Simulation summary

| Crystal | Case | Method | Remark | Pb 4f core-level shift with respect to Pb_Hf in the 0 charge state [eV] | Initial-state term of ΔEB(Pb 4f) (reference: Pb on the Hf site, defect charge 0) [eV] | Final-state relaxation contribution to the Pb 4f BE shift (reference: Pb on the Hf sublattice at charge 0) [eV] |
|---|---|---|---|---|---|---|
| m-HfO2 | Pb replacing Hf (Pb_{Hf}), charge -2, atom: Pb with 7 O at 2.25 to 2.55 Å, part of the defect | r2SCAN ΔSCF | such values missed their lab check, which had only other elements; the frozen core may make Pb's shifts too large | -1.77 | -2.01 | 0.24 |